Computed values

| Compound | Symmetry | System | Functional | Remark | Formation energy [eV] |
|---|---|---|---|---|---|
| ZrHf₃O₈ | I4̄2m, tetragonal | neutral Zr self-interstitial (Zrᵢ), supercell size: 24 atoms, reference: pure elements | DFT (PBEsol) | - | 3.19 |
| VS₂ | - | neutral S-on-vanadium antisite defect (S_V) in a sheet, 36-site supercell, μ_V at the V-rich limit | DFT (PBEsol) | - | 5.06 |
| TiBr₃ | R3̄, rhombohedral | neutral Ti-on-Br antisite defect (TiBr), 32-site supercell, μ_Ti at the Ti-rich limit | SevenNet-l3i5 (machine-learned potential) | doubtful: it includes the strain energy of another functional's geometry | 0.85 |
| wurtzite CdO | P6₃mc, hexagonal | neutral O self-interstitial (Oᵢ), biaxially strained by -1% in the (0001) plane, supercell of 36 atoms, cadmium-rich | DFT (PBE) | doubtful: it includes the strain energy of another functional's geometry | 3.73 |
| RuIrO4 | P-421m | neutral Ir vacancy, 24-atom cell, from the pure elements | MACE-MPA-0 (machine-learned potential) | - | 2.46 |
| Ga₃Ru | P4₂/mnm, tetragonal | neutral Ru vacancy (VRu), 32-site supercell, μ_Ru at the Ru-rich limit | DFT-LDA | - | 3.15 |
| Mg₂CaLi | P4/mmm, tetragonal | neutral Li-on-Mg antisite defect (LiMg), supercell size: 32 atoms, reference: pure elements | DFT (PBE) | - | 0.12 |
| Mo₂TiWS₈ | P6̄m2, hexagonal | neutral interstitial H (Hᵢ), supercell size: 36 atoms, reference: pure elements | rev-vdW-DF2 | - | 1.40 |
| Li2AgAuO2 | Fmmm | neutral Au vacancy, 36-atom cell, from the pure elements | DFT (PBEsol) | - | 0.91 |
| Ag₂BaAs₂ | I4/mmm, tetragonal | neutral Ag-on-As antisite defect (AgAs), supercell size: 25 atoms, reference: pure elements | DFT (PBE) | - | 0.35 |
| Ga5PAs4 | Cm | neutral Ga vacancy (site 2 of 5), 30-atom cell, from the pure elements | DFT (PBEsol) | doubtful | 2.98 |
| Pb₆SSe₃Te₂ | Pm, monoclinic | neutral Se-on-Pb antisite defect (SePb) (site 6 of 6), supercell size: 24 atoms, reference: pure elements | DFT (PBEsol) | - | 2.19 |
| ZnMg₅O₆ | P2/m, monoclinic | neutral Mg vacancy (VMg) (site 2 of 3), supercell size: 24 atoms, reference: pure elements | MACE-MPA-0 (machine-learned potential) | - | 7.10 |
| AlSc₃N₄ | C2/m, monoclinic | neutral N vacancy (VN) (next to 2 Al and 4 Sc), supercell size: 48 atoms, reference: pure elements | DFT-LDA | doubtful: it includes the strain energy of another functional's geometry | 4.19 |
| W2S3Se | R3m | neutral W vacancy (next to 6 S), 24-atom cell, from the pure elements | PET-OMat-S+D3(BJ) (machine-learned potential) | - | 6.17 |
| zinc-blende AlP | F-43m | neutral Al vacancy, 54-atom cell, P-rich | revPBE | doubtful: it includes the strain energy of another functional's geometry | 3.62 |